First-principles data

| crystal | symmetry | method | remark | E$_{form}$ [eV/atom] |
|---|---|---|---|---|
| Sc6As2PS3 | C2/m | PET-OMAD-S (machine-learned potential) | - | -1.79 |
| orthorhombic Li$_{2}$RbF$_{3}$ | Immm | AM05 | doubtful: it relaxed to a cell whose proportions differ from the given one's by over 8% | -3.01 |
| tetragonal GaAl$_{2}$CaSi | I4mm | HSE | - | -0.28 |
| Rb2TlKH4 | Cmmm | GGA-PBEsol | - | -0.03 |
| NaCa2PO | P4/mmm | PBEsol+D3(BJ) | doubtful: it includes the strain energy of another functional's geometry | -1.73 |
| Sc5Al3N8 | P4mm | PET-MAD-S 1.6 (machine-learned potential) | - | -1.84 |
| Ca2ScAgO4 | P4/mmm | GGA-PBEsol | - | -2.45 |
| tetragonal Ru$_{5}$GeSi$_{4}$ | P4/mmm | WC | doubtful: it includes the strain energy of another functional's geometry | -0.58 |